Computed values

DFT-PBE predicts that MgLi5P [P4/mmm] (remark: doubtful: it includes the strain energy of another functional's geometry) has a ΔEf of -0.31 eV atom⁻¹.
DFT-PBE gives CaPbSe2 [R-3m] a ΔEf of -1.27 eV atom⁻¹.
DFT (LDA) gives WZrC₂ [#166] a ΔEf of -0.50 eV atom⁻¹.
MS2 predicts that ordered CdS₀.₅Se₀.₅ [#156] (remark: doubtful: it includes the strain energy of another functional's geometry) has a ΔEf of -0.59 eV atom⁻¹.
PET-OMAD-S (machine-learned potential) gives AgCuN [P63/mmc] (started as P63/mmc) a ΔEf of 0.75 eV atom⁻¹.
DFT-PBEsol predicts that HfCoSi [F-43m] has a ΔEf of -0.63 eV atom⁻¹.
MACE-MPA-0 (machine-learned potential) gives EuTlSSe [#160] a ΔEf of -1.20 eV atom⁻¹.
PET-OMAD-S (machine-learned potential) gives SnSi3C2Ge2 [Pm] a ΔEf of 0.19 eV atom⁻¹.